First-principles data

Compound & System & Method & Remark & Result \\
\hline
the aqueous cleavage of the Si-O bond of SiH(OSiH3)2-OSiH3 (a cluster model of hydrogen silsesquioxane) by F⁻ & 3 further explicit waters, etchant at 1 mol/L, associative path & r2SCAN-D4/SMD//B3LYP-D4 & this method missed its lab check; in ωB97M-V/SMD it lies below a neighboring minimum, so is no barrier from that side & first transition-state free energy referenced to the reactants at infinite separation (silicon–fluorine bond formation, 25 °C) 34.0 kJ/mol \\
silicon nitride wet-etch step in which H2O cleaves the Si-N bond of the model cluster Si(NH2)F2-NH2 in aqueous solution & 3 additional explicit water molecules, pure water, associative mechanism & LC-ωPBE-D3(BJ)/SMD//B3LYP-D4 & this method missed its lab check; in ωB97M-V/SMD it lies below a neighboring minimum, so is no barrier from that side & first transition-state free energy referenced to the reactants at infinite separation (silicon–oxygen bond formation, 25 °C) 33.6 kJ/mol; Gibbs free energy of the second transition state (H transfer) relative to the separated reactants at 25 °C 32.0 kJ/mol; ΔG‡ of TS3 (step with 2 H transfers) with respect to the separated reactants at 25 °C 28.9 kJ/mol \\
aqueous cleavage of the Si-Br bond of Si(SiH3)3-Br (a cluster model of silicon after a halogen's etch) by water (helped by F⁻) & 1 M etchant, 3 more waters treated explicitly, associative channel & LC-ωPBE-D3(BJ)/SMD//B3LYP-D4 & this method missed its lab check; no saddle was found, so a constrained structure stands in for it; in ωB97M-V/SMD it lies below a neighboring minimum, so is no barrier from that side & first transition-state free energy referenced to the reactants at infinite separation (silicon–oxygen bond formation, 25 °C) 25.5 kJ/mol \\
aqueous cleavage of the Si-Br bond of Si(SiH3)3-Br (a cluster model of silicon after a halogen's etch) by HO2⁻ (keeping its O-O bond) & 1 M etchant, 3 more waters treated explicitly, associative channel & LC-ωPBE-D3(BJ)/SMD//B3LYP-D4 & this method missed its lab check; no saddle was found, so a constrained structure stands in for it; in ωB97M-V/SMD it lies below a neighboring minimum, so is no barrier from that side & first transition-state free energy referenced to the reactants at infinite separation (silicon–oxygen bond formation, 25 °C) 24.5 kJ/mol \\
aqueous oxidation of the Si-Si bond of SiH(OH)-SiH2 in the ring SiH(OH)(SiH2)3 (a cluster model of amorphous silicon) by peracetic acid & 3 additional explicit water molecules, 1 M etchant, stepwise oxidation & ωB97M-V/SMD//B3LYP-D4 & this method missed its lab check; in ωB97M-V/SMD it lies below a neighboring minimum, so is no barrier from that side & Gibbs free energy of the first transition state (Si-O bond formation and H transfer) relative to the separated reactants at 25 °C 60.0 kJ/mol \\
the aqueous cleavage of the Ge-Si bond of GeF3-SiH3 (a cluster model of SiGe) by HF2⁻ & 3 further explicit waters, etchant at 1 mol/L, associative path & r2SCAN-D4/SMD//B3LYP-D4 & this method missed its lab check; no saddle was found, so a constrained structure stands in for it & first transition-state free energy referenced to the reactants at infinite separation (germanium–fluorine bond formation, 25 °C) 25.1 kJ/mol \\
the aqueous cleavage of the Si-O bond of Si(CH(CH3)2)(OH)2-OSiH3 (a cluster model of a low-k film or a silane's monolayer) by acid hydrolysis with H3O⁺ & 3 further explicit waters, etchant at 1 mol/L, associative path & ωB97M-V/SMD//B3LYP-D4 & this method missed its lab check; in ωB97M-V/SMD it lies below a neighboring minimum, so is no barrier from that side; probably too high, as the hydronium must stay beside the bond & free energy of TS1 with respect to the isolated reactants at 25 °C (Si–O formation with 2 H transfers) 94.0 kJ/mol; ΔG‡ of the second TS (Si–O scission with H transfer, 25 °C) measured from the separated reactants 91.2 kJ/mol \\
cleavage of the Sn–O bond by HF in water for the Sn(OH)3-OSn(OH)3 cluster model of SnO2 & no further explicit waters, etchant at 1 mol/L, a path on which the metal first binds the new group & r2SCAN-D4/SMD//B3LYP-D4 & this method missed its lab check; in ωB97M-V/SMD it lies below a neighboring minimum, so is no barrier from that side; includes the metal's uptake of water; the metal may hold too few waters; forms with a further bridge, which can be much lower, were left out & Gibbs free energy of the first transition state (Sn-F bond formation and H transfer) relative to the separated reactants at 25 °C -9.4 kJ/mol \\
HF-induced Ge–H bond rupture in GeF3-H in aqueous media & 1 M etchant, 3 more waters treated explicitly, associative channel & r2SCAN-D4/SMD//B3LYP-D4 & this method missed its lab check; no saddle was found, so a constrained structure stands in for it & first transition-state free energy referenced to the reactants at infinite separation (germanium–oxygen bond formation, 25 °C) 31.3 kJ/mol \\
aqueous-phase reaction of SiH2(NH2)–NHSiH3 (hydrogen-rich nitride or polysilazane cluster model) with HF plus H3O⁺ that breaks the Si–N bond & 3 more waters included explicitly, 1 mol dm⁻³ etchant with its components already associated, proceeds associatively & PBE0-D3(BJ)/SMD//B3LYP-D4 & this method missed its lab check; no saddle was found, so a constrained structure stands in for it & first transition-state free energy referenced to the reactants at infinite separation (silicon–oxygen bond formation, 25 °C) -6.8 kJ/mol; G_rel of the 5th TS (Si-N bond scission, T = 25 °C, referenced to separated reactants) -61.1 kJ/mol \\
Ge–Si bond cleavage in Ge(GeH3)2(OH)-SiH3 (a cluster model of SiGe) by F⁻ in aqueous solution & microsolvated by 3 additional H2O, c(etchant) = 1 mol/L, direct path without an adduct & ωB97M-V/C-PCM//B3LYP-D4 & this method missed its lab check; no saddle was found, so a constrained structure stands in for it & Gibbs free energy of the first transition state (Ge-F bond formation and Ge-Si bond cleavage) relative to the separated reactants at 25 °C 133.3 kJ/mol \\
HF-induced Si–H bond rupture in SiH3-H in aqueous media & 1 M etchant, 3 more waters treated explicitly, associative channel & LC-ωPBE-D3(BJ)/SMD//B3LYP-D4 & this method missed its lab check; in ωB97M-V/SMD it lies below a neighboring minimum, so is no barrier from that side & free energy of TS1 with respect to the isolated reactants at 25 °C (Si–F formation with 2 H transfers) 81.3 kJ/mol; free energy of the second transition state (Si–H bond breaking and hydrogen transfer) with respect to the isolated reactants at 25 °C 75.3 kJ/mol \\